Compound; Space group; Case; Theory; Remark; Result
zinc blende aluminium phosphide; -; Ta on the Al site, neutral, 2 unpaired electrons; r2SCAN; -; "d_Ta–P (4 nearest P) 2.44 angstrom; force constant k of the Ta–P stretch (4 nearest P atoms) 9.5 eV/Å²"
zinc blende boron phosphide; F-43m; Ta on the B site, charge +2, Ta relaxed off the site; PBEsol; from a small supercell, whose images affect the defect strongly; "d(Ta–P) for the 3 closest P neighboring Ta or its starting site 2.28 angstrom; Ta–P stretching force constant for the 3 nearest P atoms among the neighbors of Ta and of its initial site 18.7 eV/Å²; d(Ta–B) for the 3 closest B neighboring Ta or its starting site 2.53 angstrom; Ta–B stretching force constant for the 3 nearest B atoms among the neighbors of Ta and of its initial site 2.6 eV/Å²; tantalum–phosphorus separation for the 4th closest P in the combined coordination environment of Ta and its unrelaxed site 2.67 angstrom; stretching constant k(Ta–P) for the 4th nearest P among atoms neighboring Ta or its starting site 3.4 eV/Å²"
cubic indium(III) phosphide; F-43m; Ta on the In site, neutral, 2 unpaired electrons; PBEsol; from a small supercell, whose images affect the defect strongly; "d_Ta–P (4 nearest P) 2.43 angstrom; force constant k of the Ta–P stretch (4 nearest P atoms) 8.9 eV/Å²"